First-principles data

crystal	space group	system	measured	functional	remark	result
HfN	P63/mmc	-	-	HISS	doubtful	mean Fermi velocity 8.514 10⁵ m/s
HfRhIn$_5$	#123	-	-	PBEsol	-	reflectance at 589 nm 54.86 %; refractive index at 589 nm 3.230; extinction coefficient at 589 nm 3.275; refractive index at 193 nm 0.803; extinction coefficient at 193 nm 2.439
Nb$_4$Se$_3$S$_5$	#8	Cm-type order, 50% pairs of dissimilar atoms	-	r2SCAN	doubtful: it includes the strain energy of another functional's geometry	energy relative to the Cm order with 58% unlike pairs 1.077 meV/atom
SiI3At	Pmn21	-	-	rev-vdW-DF2	-	hole mass (harmonic mean over directions) 0.960 m_e
Ta$_4$AuC$_2$As	#187	ε$_{biax}$ = +1.6% in the (0001) plane, all other strains zero	-	r2SCAN+rVV10	doubtful: the average over energy may be far from the value at the Fermi level itself, and can even change the other way	density of states within about 0.2 eV of the Fermi level 0.304 states/eV per atom
cubic Laves phase ZrCo$_2$	-	under biaxial strain of +1% in the (001) plane	-	LDA	-	density of states within about 0.2 eV of the Fermi level 1.284 states/eV per atom
Mg$_2$GaVO$_6$	#146	at the lattice parameters of Mg$_2$InVO$_6$	-	GW (G0W0@HSE06)	-	calculated band gap 4.3 eV
PtPd$_3$Ni$_4$	#139	under biaxial strain of -3% in the (001) plane	-	PBEsol	-	net magnetic moment 0.5 μB/atom
Ti	Fm-3m	-	Ti (P63/mmc): transverse speed of sound 3.12 km/s (commercially pure), Debye temperature 420 K (low-temperature value); Ti (alpha, hcp, P63/mmc): Poisson's ratio 0.33 (commercially pure); Ti (phase not stated): longitudinal speed of sound 6070 m/s, or 6.07 km/s (polycrystal, 293 K, isotropic, unbounded solid)	r2SCAN	-	elastic constant C44 65.16 GPa; Poisson's ratio (Hill average) 0.340; longitudinal speed of sound in a polycrystal 6.003 km/s; transverse speed of sound in a polycrystal 2.958 km/s; elastic Debye temperature 381.4 K
C$_3$H$_6$N$_2$S	#14	under 0.5 GPa pressure	-	MS1	-	calculated band gap 4.1 eV
alpha-WSnO$_4$	-	[010], [001] shear strain component = +3.6%	unstrained WSnO4 (α, Pnna): band gap 1.7 eV (approximate)	PBEsol	-	calculated band gap 0.8 eV
Zr2VSb	P4/mmm	-	-	PBEsol+DMFT	-	largest lasting moment of a d shell in the paramagnet 0.807 μB; largest instantaneous moment of a d shell 2.000 μB; mass enhancement of the quasiparticles 1.524
CuSbAs$_2$	#122	-	-	PBEsol	-	volume 24 Å³/atom
CsNaLiSb	P21/m	-	-	DD-r2SCANH	-	calculated smallest direct gap 2.112 eV
In$_2$Ga$_2$Al$_3$As$_7$	#160	-	-	PBEsol	-	formation energy -0.3 eV/atom
InSiTe3	-	sheet, -3% biaxial strain in its plane	-	PBEsol	-	electron affinity 4.2 eV
ScAgLiAl	#216	-	-	MS2	-	density of states within about 0.2 eV of the Fermi level 0.139 states/eV per atom
NaLaSn$_2$O$_6$	#123	-	-	PBEsol	doubtful	hole mass (harmonic mean over directions) 1.870 m_e
Ir$_3$AgCu$_2$	#156	under biaxial strain of -0.5% in the (10$\bar{1}$0) plane	-	MACE-MPA-0 (machine-learned potential)	-	energy relative to the unstrained cell 0.780 meV/atom; mean in-plane stress, positive in tension -1.778 GPa
CuMn$_2$Al$_3$	#123	-	-	SevenNet-0 (machine-learned potential)	-	formation energy -0.3 eV/atom
LiMgBN$_2$	#119	-	-	RPA@r2SCAN	-	formation energy -1.0 eV/atom
C$_4$Cl$_3$CoO$_4$Pb	#146	-	-	HISS	-	mean electron effective mass 2.56 m_e
4H-Si	P63/mmc	-	Si (Fd-3m): Poisson's ratio 0.27 (298 K), Vickers hardness 11.7 GPa (175 g load), longitudinal speed of sound 9.1 km/s, transverse speed of sound 5.34 km/s	PBEsol	-	elastic constant C33 201.9 GPa; elastic constant C44 50.70 GPa; Poisson's ratio (Hill average) 0.233; Vickers hardness (empirical estimate) 9.198 GPa; longitudinal speed of sound in a polycrystal 8.676 km/s; transverse speed of sound in a polycrystal 5.117 km/s
W$_2$V$_2$STe$_7$	#156	under biaxial strain of +1% in the (0001) plane	-	HSE06	-	density of states within about 0.4 eV of the Fermi level 0.101 states/eV per atom; spin polarisation near the Fermi level 18.14 %; largest spin moment on one atom 1.476 μB